DFT results

Li2AgIn [F-43m], r2SCAN structure
functional: r2SCAN + SOC
average carrier speed at the Fermi level: 11.2 ×10⁵ m/s

elementary step Si(CH₃)(OC(CF₃)(CHC(CF₃)(O)))* → SiOC(CF₃)(CHC(CF₃)(O))* + CH₃* over Cu(111)
functional: r2SCAN+rVV10//rev-vdW-DF2
remark: the same calculation in rev-vdW-DF2 missed its lab check
Ea from the adsorbed reactant: 1.73 eV

CH2CCHCCH adsorbed on Al/Ni-terminated NiAl(110)
functional: rev-vdW-DF2
minimum adsorbate–surface C–Ni distance: 1.92 Å
minimum adsorbate–surface C–Al distance: 2.03 Å
longest C-H bond length in the adsorbate: 1.10 Å
longest C-C bond length in the adsorbate: 1.46 Å

Ti_3 cluster on an h-BN monolayer, lowest form found, unreacted with the surface
functional: r2SCAN+rVV10
remark: this method missed its lab check
cluster binding energy per atom vs. separated adatoms on the surface (positive = bound): 1.35 eV
E_detach (one atom to an isolated adatom): 2.85 eV
E/atom above the bulk metal: 2.69 eV
per-atom atomization energy of the supported cluster, to free atoms and the bare surface: 2.18 eV

gas-phase reaction BMe2(OiPr) → BMe2(OH) + propene
functional: ωB97M(2)//PBE0-D3(BJ)
remark: not checked against measurements
ΔH^‡(298 K), single step: 259.1 kJ/mol

interstitial H in non-crystalline In-Zn oxide of metal ratio In:Zn = 1:3, 153-atom sample no. 6
functional: HSE06 (relaxed in HSE06) + transition-state theory with r2SCAN prefactors
remark: a learned potential made the glass; the activation energy is too high, to judge by measurements
log10(D [cm²/s]) (q = +1, T = 100 °C): -21.9
log10(D [cm²/s]) (q = +1, T = 200 °C): -17.5
log10(D [cm²/s]) (q = +1, T = 300 °C): -14.7
log10(D [cm²/s]) (q = +1, T = 400 °C): -12.7

3.12 cat.% Ca-doped tetragonal HfO₂ (P42/nmc) with 1.56% compensating plus 1.56% uncompensated vacancies on the O sites, stress-free, one quasi-random Hf31CaO62 cell
functional: r2SCAN+rVV10
remark: not checked against measurements; the tetragonal cell is distorted, and is tetragonal only on average
shortest cell edge in the pseudocubic setting: 5.063 Å
bpc (apc ≤ bpc ≤ cpc): 5.072 Å
largest of the three pseudocubic cell lengths: 5.158 Å

La/Nb co-substituted Pca2₁ HfO₂ (La on 3.12% of cation sites, Nb on 3.12% of cation sites), stress-free, one quasi-random Hf30LaNbO64 cell, lowest unconstrained path found for polarization reversal in 32 formula units
functional: HSE06 on r2SCAN+rVV10 geometries
remark: not checked against measurements
polarization switching barrier: 67.7 meV per formula unit

the gas-phase ion-pair formation e⁻ + GeH(NMe2) → Ge(NMe2)⁺ + H⁻ + e⁻
functional: CCSD(T)//ωB97X-D3(BJ)
remark: not checked against measurements
Eth (thermochemical, 0 K): 8.69 eV

H-covered Si(001)-2×1, with its top layer of Ge, reaction H* + H* → H2(g) (recombinative desorption; both atoms leave one Ge atom) with both atoms from the first of two neighbouring top atoms that aren't dimerised (GeH-H and GeH-H), 2.36 nm² cell
functional: HSE06-D3(BJ)//r2SCAN+rVV10
remark: not checked against measurements; includes a rearrangement after desorption
desorption energy of the volatile product: -0.14 eV

isolated neutral H–Na atom pair, lowest electronic state found, relative to the separate atoms
functional: scalar-relativistic CCSD(T)
remark: not checked against measurements
interaction energy at a separation of 1.2 Å: 0.754 eV
interaction energy at a separation of 1.3 Å: -0.233 eV
interaction energy at a separation of 1.4 Å: -0.923 eV

polar orthorhombic (Pca21) ZrO2 with Y on 6.25% of the cation sites and compensating vacancies on 1.56% of the O sites, (111) film at -1% biaxial strain, one quasi-random Zr30Y2O63 cell, uniform polarization reversal through the tetragonal structure
functional: HSE06 on r2SCAN+rVV10 geometries
remark: not checked against measurements
polarization switching barrier: 31.0 meV per formula unit

P_S–V_S complex with both defects in the same S plane of free-standing monolayer 2H-MoS₂
functional: r2SCAN+rVV10
remark: not checked against measurements
Eb (neutral pair from neutral constituents, energy released on pairing): 0.13 eV

CoSi₂ (cobalt disilicide) [Fm3̄m], isolated [100] wire in vacuum, 0.85 nm in diameter,, 24 atoms per repeat, as Co8Si16
functional: RPBE on rescaled r2SCAN geometries
remark: this method missed its lab check on elements' work functions
electron work function: 4.55 eV

CHCCC⁻ + H dissociation channel of isolated C₄H₂⁻, parent molecule: butadiyne
functional: ωB97M-V//ωB97X-D3(BJ)
remark: not checked against measurements; the ion is at best metastable
dissociation energy at 0 K: 1.72 eV

complex of one oxygen vacancy and 2 hydrogen atoms near the a-SiO₂/a-InGaZnO₄ interface, 1.6 Å into the amorphous SiO2 from interface 1
functional: TASK
remark: one site in one model; one charge is only metastable; includes a wider rearrangement of the stack; the same calculation in HSE06 missed its lab check
(+1/0) charge transition level above the a-InGaZnO₄ VBM: -0.58 eV

gas-phase ion-pair formation e⁻ + Se(OEt) → Se⁻ + OEt⁺ (rearranged) + e⁻
functional: ωB97M-V//ωB97X-D3(BJ)
remark: not checked against measurements
Eth (thermochemical, 0 K): 6.63 eV

SiC (silicon carbide) [P6₃mc], Ga_Si at the (4,1) SF on (0001), 4H polytype, Zhdanov numbers counted towards the Si face, charge -1, relative to its hexagonal site in the bulk on the polar fault's lower-energy side
functional: PBEsol on rescaled r2SCAN geometries (VASP)
remark: not checked against measurements; uncertain by about 0.005 eV from the potential step across the fault
relative energy of the site with local cubic stacking 0.3 Å from the fault midplane on the cation-face side: 0.021 eV
relative energy of the site in a cubic-stacked layer 2.2 Å from the fault centre towards the anion-terminated face: 0.087 eV
E_site at d = 2.8 Å from the fault center (cation-face side, hexagonal layer): -0.060 eV

BH₂N(C(CH₃)(NCH₃))(CH₃)* → Me-amd* + BH₂* on the Ru(101̄1) surface, Me-amd: N,N'-dimethylacetamidinate
functional: optB88-vdW//rev-vdW-DF2
remark: the same calculation in rev-vdW-DF2 missed its lab check
Ea from the adsorbed reactant: 1.16 eV
apparent activation energy relative to the gas-phase reactant: -2.41 eV

Mo (110), bare, reaction Mo(NtBu)2(NMe2)2 → Mo(NtBu)(NMe2)2* + NtBu* (Mo(NtBu)2(NMe2)2 = bis(tert-butylimido)bis(dimethylamido)molybdenum) at a full inhibitor layer of (dimethylamino)trimethylsilane (bound by SiMe3(NMe2) → SiC5H14N* + ½ H2; 2.0 per nm²), less one molecule per cell,, 1.54 nm² cell, gas at 10 Pa
functional: transition-state theory on r2SCAN+rVV10
remark: not checked against measurements; the inhibitors move aside, over an unknown barrier; the product can fall back, so it assumes a further step that takes 1 s; with estimated vibrations
log10 of the net rate per site in s⁻¹ at 150 °C, for this reaction in the absence of competing ones: 1.5
log10 of the net rate per site in s⁻¹ at 250 °C, for this reaction in the absence of competing ones: 1.2
log10 of the net rate per site in s⁻¹ at 350 °C, for this reaction in the absence of competing ones: 1.0

ZnCl₂* → ZnCl* + Cl* on Co(0001)
functional: harmonic transition-state theory on optB88-vdW//rev-vdW-DF2
remark: the same calculation in rev-vdW-DF2 missed its lab check on barriers; the saddle is mainly another motion than the bond's breaking; further bonds break past the saddle
log10 of the rate constant of the forward reaction in s⁻¹ at 200 °C: 12.1
log10 of the rate constant of the forward reaction in s⁻¹ at 300 °C: 12.1
log10 of the rate constant of the forward reaction in s⁻¹ at 400 °C: 12.1
log10(k_rev/s⁻¹) at 300 °C, per site at unit coverages: 7.0
base-10 logarithm of the reactive sticking coefficient at 300 °C: 0.0

beryllium- and silicon-codoped wurtzite AlN, with 16.7% and 16.7% of cation sites occupied, respectively, stress-free, one quasi-random Al32Be8Si8N48 cell, single domain
functional: r2SCAN+rVV10
remark: this method missed its lab check
piezoelectric charge coefficient (d33): 4.1 pm/V
piezoelectric charge coefficient (d31): -1.5 pm/V
piezoelectric charge coefficient (d15): -1.5 pm/V
piezoelectric strain coefficient d33,f of a laterally clamped film, along c: 3.26 pm/V

gas-phase dissociation SiI(OMe)⁺ → Si(OMe)⁺ + I
functional: ωB97M-V//ωB97X-D3(BJ)
remark: not checked against measurements
dissociation energy at 0 K: 0.45 eV

ZnTe (zinc telluride) [F4̄3m], H interstitial at the (111) ISF, charge +1
functional: PBEsol on r2SCAN geometries
remark: not checked against measurements
minimum segregation energy over sites in the planar fault, for the side of the polar fault on which the defect has the lower energy, negative if bound to the fault: -0.017 eV